SOGGA predicts that Ba$_3$CdO$_4$ [No. 65] (remark: without LO-TO splitting) has a highest-frequency Γ mode without LO–TO splitting of 441 cm⁻¹. GGA-PBEsol gives MgGaAlSe$_2$STe [No. 1] a G$_{Hill}$ of 18.37 GPa, a Young's modulus E in the Hill approximation of 47.03 GPa, a maximum zone-centre phonon frequency ω$_{max}$ of the modelled cell of 407.3 cm⁻¹, a mixing energy relative to MgGaAlSe$_3$Te and MgGaAlS$_3$Te in the P1 structure of 1.584 meV per atom, a ν (Hill average) of 0.280 and a longitudinal wave velocity of the polycrystalline aggregate of 3.857 km s⁻¹. r2SCAN meta-GGA predicts that Lu2Sc3AgSe8 [R3m] has a softest optical mode frequency at q = 0 (negative if unstable) of 53.73 cm⁻¹. HSE06 hybrid DFT gives CoCu$_5$ [No. 65] a mean atomic volume of 12.1 Å³ per atom. HSE06 hybrid DFT predicts that K$_5$CuO$_2$Te [No. 123] has a calculated band-gap energy of 2.53 eV. MACE-MPA-0 (machine-learned potential) predicts that TiCo$_7$ [No. 225] has an enthalpy of formation of -0.08 eV/atom. r2SCAN+SOC gives Ti4SiC2As [P-6m2] a N(E) within ~0.2 eV of E$_F$ of 0.395 states/eV per atom. r2SCAN meta-GGA gives Pd$_3$AgAuSn [No. 6] a N(E) within ~0.4 eV of E$_F$ of 0.295 states/eV per atom, a maximum zone-centre phonon frequency ω$_{max}$ of the modelled cell of 190.0 cm⁻¹ and a mixing energy relative to Pd$_3$Ag$_2$Sn and Pd$_3$Au$_2$Sn in the Cmmm structure of -6.328 meV per atom. GGA-PBEsol predicts that CaPdO$_3$ [No. 63] has a conduction-band effective mass of 0.96 mₑ. GGA-PBEsol gives ZrNb$_3$Pd$_4$Ga$_4$ [No. 8] a longitudinal wave velocity of the polycrystalline aggregate of 5.301 km s⁻¹, an isotropic aggregate V$_S$ of 2.713 km s⁻¹ and a Debye temperature (elastic) of 362.8 K. HSE06 hybrid DFT gives PdCdAu$_2$ [No. 22] a mean atomic volume of 17.3 Å³ per atom. rev-vdW-DF2 predicts that YSc$_2$In$_2$N$_5$ [No. 44] has a calculated minimum vertical band gap of 1.258 eV. HSE06 hybrid DFT predicts that Fe$_6$ZnGe [No. 123] (remark: doubtful: it relaxed to a cell whose proportions differ from the given one's by over 8%) has a N(E) within ~0.2 eV of E$_F$ of 0.404 states/eV per atom, a spin polarisation near the Fermi level of -30.87 % and a maximum local spin moment of 3.075 Bohr magnetons. HSE06 hybrid DFT gives SrCu$_2$Te$_2$ [No. 139] (-1.2% axial strain in the [100] direction) a softest optical mode frequency at q = 0 (negative if unstable) of 48.66 cm⁻¹. r2SCAN+rVV10 gives Si$_2$Cl [No. 166] (remark: without LO-TO splitting) a highest-frequency Γ mode without LO–TO splitting of 587 cm⁻¹. WC predicts that TlHCl$_2$ [No. 166] has a calculated band-gap energy of 3.74 eV.